Simulation summary

Q: What does GGA-PBE give for a neutral aluminum-site vacancy (next to 2 Ag and 10 Al) in AgAl3 (Cmmm) (32-atom supercell, Ag-rich conditions) (remark: doubtful: it includes the strain energy of another functional's geometry)?
A: The formation enthalpy is 0.54 eV.